Calculations on the reaction Hf(OtBu)4 → C16H35HfO4* + H* (by C-H scission, with the H going to the surface's N; Hf(OtBu)4 = tetrakis(tert-butoxo)hafnium) on TiN(100) (clean surface) (1.78 nm² slab cell, gas phase at 10 Pa) with transition-state theory on r²SCAN+rVV10 (remark: this method missed its lab check on sticking probabilities; the product can fall back, so it assumes a further step that takes 1 s; the product is barely a minimum) yield a log10 of the net rate per site in s⁻¹ at 150 °C, ignoring competing reactions of -15.1, a log10 of the net rate per site in s⁻¹ at 250 °C, ignoring competing reactions of -12.3, a log10 of the net rate per site in s⁻¹ at 350 °C, ignoring competing reactions of -10.4 and a log10 of the net rate per site in s⁻¹ at 450 °C, ignoring competing reactions of -9.0. With transition-state theory on rev-vdW-DF2//r²SCAN+rVV10, we obtain for the reaction HfCl4 → HfCl3* + Cl* at a full inhibitor layer of phenylphosphonic acid (bound by PhPO3H2 → PC6H6O3* + ½ H2; 2.0 per nm²), less one molecule per cell, on bare (110) face of tungsten (1.48 nm² slab cell, gas phase at 10 Pa) (remark: not checked against measurements; other bonds change too; with estimated vibrations) a log10 of the net rate per site in s⁻¹ at 150 °C, ignoring competing reactions of 4.1, a log10 of the net rate per site in s⁻¹ at 250 °C, ignoring competing reactions of 3.9 and a log10 of the net rate per site in s⁻¹ at 350 °C, ignoring competing reactions of 3.6. With transition-state theory on r²SCAN+rVV10, we obtain for the reaction Ru(acac)2(CO)2 → RuC12H14O6* (in which its C bonds to the surface's O; Ru(acac)2(CO)2 = bis(acetylacetonato)dicarbonylruthenium) on hydroxylated ($\bar{1}$11) surface of monoclinic ZrO$_{2}$, with 4.5 bridging OH groups per nm² (1.33 nm² slab cell, gas phase at 10 Pa) (remark: this method missed its lab check on sticking probabilities; crowded by its periodic images; includes a rearrangement of the surface; the adsorbed molecule has a nearly broken bond; the saddle may be that of another motion; with estimated vibrations) a log10 of the net rate per site in s⁻¹ at 150 °C, ignoring competing reactions of -18.3, a log10 of the net rate per site in s⁻¹ at 250 °C, ignoring competing reactions of -12.2, a log10 of the net rate per site in s⁻¹ at 350 °C, ignoring competing reactions of -9.0 and a log10 of the net rate per site in s⁻¹ at 450 °C, ignoring competing reactions of -8.2. Calculations on the reaction O-[C3H7Cl2Si]* + HfCl4 → O-HfCl3* + [C3H7Cl2Si]Cl* at a full inhibitor layer of trichloro(propyl)silane (bound by Si(nPr)Cl3 + H* → SiC3H7Cl2* + HCl; 2.5 per nm²), less one molecule per cell, on amorphous HfO2 with 6.7 OH per nm² (1.19 nm² cell, gas at 10 Pa) with transition-state theory on rev-vdW-DF2//r²SCAN+rVV10 (remark: not checked against measurements; an unconfirmed saddle; one patch of a glass that a learned potential made; the product can fall back, so it assumes a further step that takes 1 s; with estimated vibrations) yield a log10 of the net rate per site in s⁻¹ at 150 °C, ignoring competing reactions of -13.9, a log10 of the net rate per site in s⁻¹ at 250 °C, ignoring competing reactions of -11.6 and a log10 of the net rate per site in s⁻¹ at 350 °C, ignoring competing reactions of -11.7. Calculations on the reaction Ru(EtCp)* + H2 → RuH(EtCp)* + H* (with that H on an atom that held the fragment) on product state of O-H* + Ru(EtCp)(NC4H4) → O-Ru(EtCp)* + pyrrole on a-SiO$_{2}$ at 4.1 OH nm⁻² (1.45 nm² slab cell, gas phase at 10 Pa) with transition-state theory on ωB97M-V//r²SCAN+rVV10 (remark: not checked against measurements; no saddle was found; one patch of a glass that a learned potential made; the precursor's own reaction is doubtful; the product can fall back, so it assumes a further step that takes 1 s; the slab has a lower form) yield a log10 of the net rate per site in s⁻¹ at 150 °C, ignoring competing reactions of -17.6, a log10 of the net rate per site in s⁻¹ at 250 °C, ignoring competing reactions of -16.3, a log10 of the net rate per site in s⁻¹ at 350 °C, ignoring competing reactions of -15.4 and a log10 of the net rate per site in s⁻¹ at 450 °C, ignoring competing reactions of -14.7. Calculations on the reaction [C4H7O]* + Ru(tmm)(CO)3 → [C4H7O]Ru(tmm)(CO)2* + CO (Ru(tmm)(CO)3 = tricarbonyl(trimethylenemethane)ruthenium) at a full inhibitor layer of butanal (bound by butanal → C4H7O* + ½ H2; 5.9 per nm²), less one molecule per cell, on bare (110) face of molybdenum (1.54 nm² slab cell, gas phase at 10 Pa) with transition-state theory on optB88-vdW//r²SCAN+rVV10 (remark: not checked against measurements; from a constrained structure, not a true saddle; the final products' energy is unknown; with estimated vibrations) yield a log10 of the net rate per site in s⁻¹ at 150 °C, ignoring competing reactions of -27.9 and a log10 of the net rate per site in s⁻¹ at 250 °C, ignoring competing reactions of -23.1. With transition-state theory on r²SCAN+rVV10, we obtain for the reaction C6H6N* + H2O → aniline + OH* at a full inhibitor layer of aniline (bound by aniline + OH* → C6H6N* + H2O; 3.8 per nm²) on disordered RuO$_{2}$ on Ru(0001) with an OH density of 3.8 nm⁻² (ruthenium native-oxide model) (1.57 nm² slab cell, gas phase at 10 Pa) (remark: this method missed its lab check on layers' densities and losses; a higher saddle may lie on the way; an upper limit; its electronic state is in doubt; one patch of a glass that a learned potential made) a log10 of the net rate per site in s⁻¹ at 150 °C, ignoring competing reactions of -4.4, a log10 of the net rate per site in s⁻¹ at 250 °C, ignoring competing reactions of -1.0, a log10 of the net rate per site in s⁻¹ at 350 °C, ignoring competing reactions of 0.1 and a log10 of the net rate per site in s⁻¹ at 450 °C, ignoring competing reactions of 0.5. With transition-state theory on optB88-vdW//r²SCAN+rVV10, we obtain for the reaction [C8H17O3P]H* + HfCl4 → [C8H17O3P]HfCl3* + HCl at a full inhibitor layer of octylphosphonic acid (bound by OctPO3H2 + NH2* → PC8H18O3* + NH3; 4.3 per nm²) on amorphous Si$_{3}$N$_{4}$ film surface with NH$_{2}$ and NH site densities of 4.3 and 4.3 nm⁻², respectively (1.16 nm² slab cell, gas phase at 10 Pa) (remark: not checked against measurements; a chelated product may be lower; from a constrained structure, not a true saddle; its edge-sharing tetrahedra may be unusually reactive; one patch of a glass that a learned potential made; the slab has a lower form; the top may be a constrained point on the way into the layer; with estimated vibrations) a log10 of the net rate per site in s⁻¹ at 150 °C, ignoring competing reactions of -15.8, a log10 of the net rate per site in s⁻¹ at 250 °C, ignoring competing reactions of -13.1 and a log10 of the net rate per site in s⁻¹ at 350 °C, ignoring competing reactions of -11.2. Calculations on the reaction Ru(EtCp)2 → C14H17Ru* + H* (by C-H scission; Ru(EtCp)2 = bis(ethylcyclopentadienyl)ruthenium) at a full inhibitor layer of aniline (bound by aniline → C6H6N* + ½ H2; 3.9 per nm²) on bare (100) face of copper (1.01 nm² slab cell, gas phase at 10 Pa) with transition-state theory on rev-vdW-DF2//r²SCAN+rVV10 (remark: not checked against measurements; assumes that the H is carried off; crowded by its periodic images; with estimated vibrations) yield a log10 of the net rate per site in s⁻¹ at 150 °C, ignoring competing reactions of -25.2, a log10 of the net rate per site in s⁻¹ at 250 °C, ignoring competing reactions of -20.6 and a log10 of the net rate per site in s⁻¹ at 350 °C, ignoring competing reactions of -17.4. With transition-state theory on rev-vdW-DF2//r²SCAN+rVV10, we obtain for the reaction Hf(NMe2)4 → C8H23HfN4* + H* (by C-H scission; Hf(NMe2)4 = tetrakis(dimethylamido)hafnium) at a full inhibitor layer of 1-octanethiol (bound by OctSH → C8H17S* + ½ H2; 5.7 per nm²) on bare (0001) face of ruthenium (1.57 nm² slab cell, gas phase at 10 Pa) (remark: not checked against measurements; a structure isn't fully relaxed; from a constrained structure, not a true saddle; the final products' energy is unknown; the inhibitors move aside, over an unknown barrier; with estimated vibrations) a log10 of the net rate per site in s⁻¹ at 150 °C, ignoring competing reactions of -76.0, a log10 of the net rate per site in s⁻¹ at 250 °C, ignoring competing reactions of -62.8 and a log10 of the net rate per site in s⁻¹ at 350 °C, ignoring competing reactions of -53.7. With transition-state theory on optB88-vdW//r²SCAN+rVV10, we obtain for the reaction C3H9Si* + H2O → C3H10OSi + H* at a full inhibitor layer of (dimethylamino)trimethylsilane (bound by SiMe3(NMe2) + H* → SiC3H9* + C2H7N; 2.8 per nm²) on wurtzite CoO(0001) with 5.7 bridging OH per nm² (a model of cobalt's native oxide) (1.40 nm² cell, gas at 10 Pa) (remark: r2SCAN+rVV10 missed its lab check on layers' densities and losses; a higher saddle may lie on the way; a lower path may exist; includes a rearrangement of the surface; the saddle covers only part of the step; this method nearly closes the oxide's gap; with estimated vibrations) a log10 of the net rate per site in s⁻¹ at 150 °C, ignoring competing reactions of -10.0, a log10 of the net rate per site in s⁻¹ at 250 °C, ignoring competing reactions of -8.0, a log10 of the net rate per site in s⁻¹ at 350 °C, ignoring competing reactions of -6.7 and a log10 of the net rate per site in s⁻¹ at 450 °C, ignoring competing reactions of -5.7. Calculations on the reaction C4H9S* + H* → BuSH at a full inhibitor layer of butanethiol (bound by BuSH + OH* → C4H9S* + H2O; 5.8 per nm²) on OH-terminated hexagonal La$_{2}$O$_{3}$(0001) at a coverage of 10.0 OH nm⁻² (surface cell area 1.20 nm²) with transition-state theory on r²SCAN+rVV10 (remark: this method missed its lab check on layers' densities and losses; the loss may only thin the layer; the slab has a lower form; the surface has many forms, and lower ones may exist) yield a log10 of the net rate per site in s⁻¹ at 150 °C, ignoring competing reactions of 1.7, a log10 of the net rate per site in s⁻¹ at 250 °C, ignoring competing reactions of 4.9, a log10 of the net rate per site in s⁻¹ at 350 °C, ignoring competing reactions of 6.9 and a log10 of the net rate per site in s⁻¹ at 450 °C, ignoring competing reactions of 8.0. With transition-state theory on optB88-vdW//r²SCAN+rVV10, we obtain for the reaction Hf(NEtMe)4 → C12H31HfN4* + H* (by C-H scission; Hf(NEtMe)4 = tetrakis(ethylmethylamido)hafnium) on bare (0001) face of cobalt (1.47 nm² slab cell, gas phase at 10 Pa) (remark: r2SCAN+rVV10 missed its lab check on sticking probabilities; assumes that the H is carried off; with estimated vibrations) a log10 of the net rate per site in s⁻¹ at 150 °C, ignoring competing reactions of 4.1, a log10 of the net rate per site in s⁻¹ at 250 °C, ignoring competing reactions of 4.1, a log10 of the net rate per site in s⁻¹ at 350 °C, ignoring competing reactions of 4.0 and a log10 of the net rate per site in s⁻¹ at 450 °C, ignoring competing reactions of 4.0. With transition-state theory on optB88-vdW//r²SCAN+rVV10, we obtain for the reaction Ru(EtCp)* + H2 → RuH(EtCp)* + H* (with that H on an atom that held the fragment) on amorphous MoO3 with 4.1 OH per nm² (a model of molybdenum's native oxide), carrying the product of O-H* + Ru(EtCp)2 → O-Ru(EtCp)* + EtCpH (1.46 nm² slab cell, gas phase at 10 Pa) (remark: not checked against measurements; from a constrained structure, not a true saddle; its electronic state is in doubt; one patch of a glass that a learned potential made; the product can fall back, so it assumes a further step that takes 1 s; the reference surface relaxed to a lower form; with estimated vibrations) a log10 of the net rate per site in s⁻¹ at 150 °C, ignoring competing reactions of -12.4, a log10 of the net rate per site in s⁻¹ at 250 °C, ignoring competing reactions of -12.0, a log10 of the net rate per site in s⁻¹ at 350 °C, ignoring competing reactions of -11.7 and a log10 of the net rate per site in s⁻¹ at 450 °C, ignoring competing reactions of -11.5. Calculations on the reaction MoF6 → MoF5* + F* on bare (111) face of iridium (1.02 nm² slab cell, gas phase at 10 Pa) with transition-state theory on r²SCAN+rVV10 (remark: this method missed its lab check on sticking probabilities; a higher saddle may lie on the way; the adsorbed molecule has a nearly broken bond; the product can fall back, so it assumes a further step that takes 1 s; the product is barely a minimum; the saddle may be that of another motion) yield a log10 of the net rate per site in s⁻¹ at 150 °C, ignoring competing reactions of -3.7, a log10 of the net rate per site in s⁻¹ at 250 °C, ignoring competing reactions of -5.4, a log10 of the net rate per site in s⁻¹ at 350 °C, ignoring competing reactions of -6.5 and a log10 of the net rate per site in s⁻¹ at 450 °C, ignoring competing reactions of -7.3. With transition-state theory on optB88-vdW//r²SCAN+rVV10, we obtain for the reaction MoOCl4 → MoCl4* + O* on bare (111) face of rhodium (0.99 nm² slab cell, gas phase at 10 Pa) (remark: r2SCAN+rVV10 missed its lab check on sticking probabilities; a lower path may exist; a lower, reacted state exists; its electronic state is in doubt; r2SCAN+rVV10's magnetism here may be an artefact; the product can fall back, so it assumes a further step that takes 1 s; with estimated vibrations) a log10 of the net rate per site in s⁻¹ at 150 °C, ignoring competing reactions of -4.9, a log10 of the net rate per site in s⁻¹ at 250 °C, ignoring competing reactions of -4.0, a log10 of the net rate per site in s⁻¹ at 350 °C, ignoring competing reactions of -3.4 and a log10 of the net rate per site in s⁻¹ at 450 °C, ignoring competing reactions of -2.9. With transition-state theory on rev-vdW-DF2//r²SCAN+rVV10, we obtain for the reaction C4H9S* → C4H8 + SH* at a full inhibitor layer of butanethiol (bound by BuSH → C4H9S* + H*; 2.5 per nm²) on TiC(100) (clean surface) (surface cell area 1.21 nm²) (remark: r2SCAN+rVV10 missed its lab check on layers' densities and losses; the loss may only thin the layer) a log10 of the net rate per site in s⁻¹ at 150 °C, ignoring competing reactions of 0.3, a log10 of the net rate per site in s⁻¹ at 250 °C, ignoring competing reactions of 3.0, a log10 of the net rate per site in s⁻¹ at 350 °C, ignoring competing reactions of 4.8 and a log10 of the net rate per site in s⁻¹ at 450 °C, ignoring competing reactions of 6.2. Calculations on the reaction O-H* + MoO2Cl2 → O-MoO2Cl* + HCl at a full inhibitor layer of octylphosphonic acid (bound by OctPO3H2 → OctPO3H2*; 4.5 per nm²) on amorphous Al2O3 with 7.2 OH per nm² (1.11 nm² cell, gas at 10 Pa) with transition-state theory on HSE06-D3(BJ)//r²SCAN+rVV10 (remark: not checked against measurements; an unconfirmed saddle; one patch of a glass that a learned potential made; the reference layer relaxed to a lower form; the slab has a lower form; with estimated vibrations) yield a log10 of the net rate per site in s⁻¹ at 250 °C, ignoring competing reactions of -19.2, a log10 of the net rate per site in s⁻¹ at 400 °C, ignoring competing reactions of -14.9 and a log10 of the net rate per site in s⁻¹ at 550 °C, ignoring competing reactions of -12.2. Calculations on the reaction Mo(CO)3(cht·H)* + H2 → MoH(CO)3* + cht·H2 on amorphous TiO2 with 4.1 OH per nm², carrying the product of O-H* + Mo(cht)(CO)3 → O-Mo(CO)3(cht·H)* (1.46 nm² cell, gas at 10 Pa) with transition-state theory on optB88-vdW//r²SCAN+rVV10 (remark: not checked against measurements; one patch of a glass that a learned potential made; with estimated vibrations) yield a log10 of the net rate per site in s⁻¹ at 150 °C, ignoring competing reactions of -9.9, a log10 of the net rate per site in s⁻¹ at 250 °C, ignoring competing reactions of -7.5, a log10 of the net rate per site in s⁻¹ at 350 °C, ignoring competing reactions of -5.9 and a log10 of the net rate per site in s⁻¹ at 450 °C, ignoring competing reactions of -4.7.